Simulation summary

| compound | symmetry | theory | remark | mixing enthalpy with respect to Pm-3m FeSi and Pm-3m RuSi [meV per atom] |
|---|---|---|---|---|
| Ru3FeSi4 | Im-3m | r²SCAN+rVV10 | doubtful: it includes the strain energy of another functional's geometry | 53.00 |